First-principles data

amorphous Al2O3 on amorphous In3GaZn2O8, Al atom (bonded to 4 O at 1.74 to 1.84 Å; 2.1 Å from the defect's centre; 5.0 Å into the amorphous Al2O3 from the interface) at an O vacancy (charge 0; 5.2 Å into the amorphous Al2O3 from the interface) in a stack by HSE06 ΔSCF (remark: atoms' shifts narrowly missed their lab check; one small model of the interface; the frozen core made Al's shifts 12% off in test molecules) => ΔE$_B$(Al 2p) referenced to the average line position inside the a-Al$_2$O$_3$ layer without the defect -0.39 eV